Q: What does GGA-PBEsol give for Ir5RhPt2Al8 [Fmmm, orthorhombic]?
A: The cell volume per atom is 13.6 Å³ per atom.

Q: What does GGA-PBEsol give for RhCoP [P4/nmm, tetragonal]?
A: The cell volume per atom is 11.6 Å³ per atom.

Task: estimate the r²SCAN result for Ca2AsH [P4/nmm, tetragonal].
Answer: cell volume per atom 19.9 Å³ per atom

Q: What does PET-OMAD-S (machine-learned potential) give for V2In [I4/mmm]?
A: The cell volume per atom is 15.6 Å³ per atom.

Task: estimate the r²SCAN result for OsBiSe [P2_1/c, monoclinic].
Answer: cell volume per atom 21.4 Å³ per atom

Q: What does GAM give for NaBC [P-6m2, hexagonal]?
A: The cell volume per atom is 9.6 Å³ per atom.

Task: estimate the r²SCAN result for InGa2AlAs4 [I-4].
Answer: cell volume per atom 24.1 Å³ per atom

Task: estimate the MACE-MPA-0 (machine-learned potential) result for CsScS2 [R3m].
Answer: cell volume per atom 26.4 Å³ per atom

Q: What does r2SCAN+SOC give for NaZrS2 [R-3m, rhombohedral]?
A: The cell volume per atom is 19.8 Å³ per atom.

Task: estimate the r2SCAN+rVV10 result for CsKNiCl5 [Imm2, orthorhombic].
Answer: cell volume per atom 29.2 Å³ per atom

Task: estimate the r²SCAN result for Hf5Te4 [I4/m].
Answer: cell volume per atom 24.2 Å³ per atom

Q: What does HSE06 give for CaLaGaS4 [P21/m]?
A: The cell volume per atom is 23.6 Å³ per atom.